Computed values

1. BiAl2S4 (P4/nnc), holes: r²SCAN + SOC Seebeck coefficient at 300 K (doping 1e+18 per cm³) 605 μV/K, Seebeck coefficient at 300 K (doping 1e+19 per cm³) 407 μV/K, Seebeck coefficient at 300 K (doping 1e+20 per cm³) 218 μV/K, Seebeck coefficient at 300 K (doping 1e+21 per cm³) 71 μV/K